Computed values

We ran PBE on the beryllium yttrium niobium silicide Be₂YNbSi₂ (space group P-3m1) and found that its ΔE_f is -0.56 eV atom⁻¹.
When PtPdGeSi (space group Pmc2₁) is calculated with PBEsol, the ΔE_f is -0.59 eV atom⁻¹.
When the titanium tantalum aluminum carbide Ti₃Ta₃Al₂C₄ (space group P3m1) is calculated with PBEsol, the ΔE_f is -0.78 eV atom⁻¹.
We ran rev-vdW-DF2 on ordered Ta₀.₅Nb₀.₅As₀.₅P₀.₅ (space group Imm2) (remark: doubtful: it includes the strain energy of another functional's geometry) and found that its ΔE_f is -0.80 eV atom⁻¹.
When MoW3O12 (space group Im-3m) is calculated with PBE, the ΔE_f is -2.06 eV atom⁻¹.
We ran PBE+D3(BJ) on ordered W₀.₂₅Mo₀.₇₅Te₀.₂₅S₁.₇₅ (space group Pm) and found that its ΔE_f is -0.75 eV atom⁻¹.
We ran MACE-MPA-0 (machine-learned potential) on ordered Al₀.₆₂₅Ga₀.₃₇₅P₀.₁₂₅As₀.₈₇₅ (space group Cm) and found that its ΔE_f is -0.45 eV atom⁻¹.
When GaAl₅Sb₃As₃ (space group Pm) is calculated with PBEsol, the ΔE_f is -0.23 eV atom⁻¹.
We ran r2SCAN on Al₆As₄SbP (space group Cm) (remark: doubtful: it includes the strain energy of another functional's geometry) and found that its ΔE_f is -0.56 eV atom⁻¹.
We ran LDA on Au₂PTe₃I₂ (space group Pm) (remark: doubtful: it includes the strain energy of another functional's geometry) and found that its ΔE_f is -0.09 eV atom⁻¹.
We ran LDA on ordered PbZr₀.₅Ti₀.₅O₃ (space group Amm2) (remark: doubtful: it includes the strain energy of another functional's geometry) and found that its ΔE_f is -2.61 eV atom⁻¹.
We ran PET-OMAD-S (machine-learned potential) on ordered In₀.₂₅Ga₀.₅Al₀.₂₅Sb₀.₂₅As₀.₇₅ (space group Cm) and found that its ΔE_f is -0.25 eV atom⁻¹.
We ran LDA on intermetallic MgAu₂PbSn₂ (space group R3m) (remark: doubtful: it includes the strain energy of another functional's geometry) and found that its ΔE_f is -0.29 eV atom⁻¹.
When PtSeTe (space group Cm) is calculated with PBEsol, the ΔE_f is -0.39 eV atom⁻¹.
We ran vdW-DF-cx on the barium tin oxide Ba₃SnO₅ (space group I4/mcm) (remark: doubtful: it includes the strain energy of another functional's geometry) and found that its ΔE_f is -2.64 eV atom⁻¹.
We ran MACE-MPA-0 (machine-learned potential) on a sheet of LuLaTe6 (space group Amm2) (1 layer) (remark: doubtful: it includes the strain energy of another functional's geometry) and found that its ΔE_f is -0.98 eV atom⁻¹.
When Li3PSe2S2 (space group Fmm2) is calculated with LDA, the ΔE_f is -0.90 eV atom⁻¹.
When Ag4Al3GaO8 (space group R-3m) is calculated with PBEsol, the ΔE_f is -1.87 eV atom⁻¹.
We ran PBE on ZrGeSi₄O₁₂ (space group C222) (remark: doubtful: it includes the strain energy of another functional's geometry) and found that its ΔE_f is -2.55 eV atom⁻¹.
We ran PBEsol on gamma-molybdenum monocarbide (space group P-6m2) (remark: doubtful: it includes the strain energy of another functional's geometry) and found that its ΔE_f is -0.26 eV atom⁻¹. When it is measured, the formation enthalpy is -8.4 kJ/mol (simple hexagonal, 298 K).
When the niobium molybdenum selenide NbMoSe₄ (space group Cm) is calculated with LDA (remark: doubtful: it includes the strain energy of another functional's geometry), the ΔE_f is -0.80 eV atom⁻¹.
When alpha-quartz SiO2 (space group P3221) is calculated with PBE+D3(BJ) (remark: doubtful: it includes the strain energy of another functional's geometry), the ΔE_f is -2.62 eV atom⁻¹. Measurements on it find a formation enthalpy of -910.7 kJ/mol (alpha quartz, single crystal, 298.15 K).
When Cu₂NI (space group C2) is calculated with RPBE, the ΔE_f is 0.45 eV atom⁻¹.
When intermetallic SrAl₄ (space group I4/mmm) is calculated with PET-MAD-S 1.6 (machine-learned potential), the ΔE_f is -0.26 eV atom⁻¹.